First-principles data

r2SCAN run on ScBN2 [#156], at the lattice parameters of InBN2 finished: mh* (harmonic average over directions) = 0.963 m0
rev-vdW-DF2 run on PbSn3O4 [#8], at 2 GPa finished: conduction-band effective mass = 0.26 m0
PBE run on Hf2Zr3VN6 [#5], -3% [010] uniaxial strain finished: DOS within ~0.4 eV of EF = 0.374 states/eV per atom
PBEsol run on Sc3InN4 [R-3m], -1.5% uniaxial strain along [0001] finished: mean transverse normal strain = 0.307 %